2H-WS2 (P63/mmc), F on S's site; HSE06; distance from the F atom to its nearest neighbour, W (charge 0): 2.14 Å; displacement of the F atom from the lattice site (charge 0): 0.40 Å
tungstia (WO3) (P2_1/c, no. 14), F_O defect, 4e Wyckoff site, 2 W neighbours, mean distance 1.91 Å; DD-RSH-CAM; distance from the F atom to its nearest neighbour, W (charge +1): 2.02 Å; displacement of the F atom from the lattice site (charge +1): 0.05 Å; distance from the F atom to its nearest neighbour, W (charge 0): 2.02 Å; displacement of the F atom from the lattice site (charge 0): 0.07 Å